Simulation summary

At the rev-vdW-DF2//r2SCAN+rVV10 level, the reaction Ge2H6(g) + H* → GeH3* + GeH4(g) (exchange with a surface group; the molecule's Ge atom gives one of its own H atoms to the leaving group, and takes the surface's) at a surface Si atom on H-covered Si(001)-2×1, strained by +3.0% in its plane (2.51 nm² cell) (remark: not checked against measurements) shows an E<sub>ads</sub> before reaction (negative = bound) of -0.38 eV, a ΔE<sub>rxn</sub> from the separated reactants to the separated products of -0.17 eV, a pre-desorption reaction energy, from separated reactants to adsorbed products of -0.32 eV and a desorption energy of the gas-phase product of 0.15 eV.
At the rev-vdW-DF2//r2SCAN+rVV10 level, the reaction O-H* + Mo(NtBu)2(NMe2)2 → O-Mo(NtBu)(NHtBu)(NMe2)2* (addition across a double bond) on α-cristobalite SiO<sub>2</sub>(101) with 4.9 single Si-OH groups per nm² (lateral cell area of 1.63 nm²) (remark: not checked against measurements) shows an E<sub>ads</sub> before reaction (negative = bound) of -1.05 eV, a reaction energy ΔE, separated reactants → product of -1.20 eV and an energy of the product at the best site found, relative to the separated reactants of -1.33 eV.
At the r2SCAN+rVV10 level, the reaction Hf(NMe2)4 → Hf(NMe2)3* + NMe2* (dissociative adsorption) on clean monoclinic HfO<sub>2</sub>(-111) (lateral cell area of 1.31 nm²) (remark: not checked against measurements) shows an E<sub>ads</sub> before reaction (negative = bound) of -3.91 eV and an energy of the product at the best site found, relative to the separated reactants of -4.19 eV.
According to r2SCAN+rVV10, the reaction Si2H6(g) → Si2H5* + H* (dissociative adsorption) at the two atoms of one dimer (bare Si and bare Si) on clean Si(001)-2×1, with one Ge atom in the nearest like top site that isn't bonded to the site (2.36 nm² cell) (remark: not checked against measurements) has an E<sub>ads</sub> before reaction (negative = bound) of -0.63 eV and a reaction energy ΔE, separated reactants → product of -2.51 eV.
According to r2SCAN+rVV10, the reaction Ru(dmbd)(CO)3 → Ru(dmbd)(CO)2* + CO (neutral ligand's displacement; dmbd = 2,3-dimethylbutadiene) on hydroxylated α-Al2O3(0001), with 15.3 bridging OH per nm² (1.37 nm² cell) (remark: not checked against measurements) has an E<sub>ads</sub> before reaction (negative = bound) of -0.64 eV, a ΔE<sub>rxn</sub> from the separated reactants to the separated products of 0.60 eV, a reaction energy for the lowest-energy site found, between separated reactants and separated products of 0.49 eV, a pre-desorption reaction energy, from separated reactants to adsorbed products of 0.36 eV and a desorption energy of the gas-phase product of 0.24 eV.